Calculated properties

crystal  symmetry  functional  remark  computed band gap [eV]  experimental value
rhombohedral C60 polymer (C)  -  r2SCAN+rVV10  -  0.80  C (phase not stated): band gap 5.5 eV (293 K, insulating carbon)
Ag2HgSiS4  Pc  HSE06 hybrid DFT  -  2.04  -
AlYTe3  #36  HSE06 hybrid DFT  -  1.60  -
LiMgGaP2  Fdd2  r2SCAN meta-GGA  -  1.76  -
InScBi2Sr4O12  #2  HSE06 hybrid DFT  -  2.95  -
DyYF6  P321  HSE06 hybrid DFT  4f levels left out  10.13  -
Sn6SiO8  #186  HSE06 hybrid DFT  -  2.58  -
NaAlP2  P212121  HSE06 hybrid DFT  -  1.95  -
Al2H6B3C3P5O20  P21  HSE06 hybrid DFT  -  6.75  -
ThGe  #225  r2SCANh  -  0.00  -
LiBiO4H2  #12  HSE06 hybrid DFT  -  2.80  -
Sn2PdCdO7  #63  HSE06 hybrid DFT  -  2.63  -
B15PN16  #164  HSE06+D3  -  3.72  -
B2AsP  #115  DD-RSH-CAM with spin-orbit coupling  -  1.55  -
Sn5Bi2O13  #2  HSE06 hybrid DFT  -  3.60  -
AlSc2ZnCuO6  #10  HSE06 hybrid DFT  -  3.57  -